Crystal & Case & Theory & Remark & Result \\
\hline
Ga-Zn-O in the amorphous phase (Ga:Zn at. ratio 5:1) & Ga atom (bonded to 4 O at 1.81 to 1.88 Å) (the 3rd highest in coupling of 3 such), quenched structure 5, no defects & DFT (r2SCAN) & such values missed their lab check; a learned potential made the glass & ⁷¹Ga QCC (C_Q) 16.0 MHz; electric field gradient asymmetry parameter 0.60 \\
amorphous In-Ga-Zn oxide (In:Ga:Zn = 1:4:1) & Ga atom (neighbours O at 1.79, 1.80, 1.89 and 1.91 Å; nearest metal In at 2.80 Å; 2.71 Å from the defect) at an O vacancy (charge +2; the missing O was bonded to 3 Ga; nearest metals Ga at 2.4 Å, Ga at 2.7 Å, Ga at 2.9 Å, Ga at 3.3 Å and Ga at 3.5 Å) & DFT (r2SCAN) & such values missed their lab check; a learned potential made the glass & ⁷¹Ga QCC (C_Q) -23.6 MHz; electric field gradient asymmetry parameter 0.42 \\
amorphous In-Ga oxide (In:Ga = 1:5) & Ga atom (with a share of the trapped electrons; neighbours O at 1.89, 1.89 and 1.93 Å; H at 2.02 Å; nearest metal In at 2.70 Å; 1.59 Å from the defect) at an O vacancy holding one H (charge -1; as H on metal; the missing O was bonded to 1 In and 2 Ga; nearest metals Ga at 1.6 Å, Ga at 2.0 Å, In at 2.2 Å, Ga at 3.3 Å and Ga at 3.3 Å) & LAK on r2SCAN geometries & such values missed their lab check; a learned potential made the glass; metals trap two of the electrons, and in HSE06 such forms are almost never as stable as charge +1 & ⁷¹Ga QCC (C_Q) 25.2 MHz; electric field gradient asymmetry parameter 0.21 \\
amorphous Ga2O3 & Ga atom (bonded to 4 O at 1.85 to 1.90 Å), defect-free, quenched sample 5 & HSE06 on r2SCAN geometries & such values missed their lab check; a learned potential made the glass & ⁷¹Ga QCC (C_Q) -13.8 MHz \\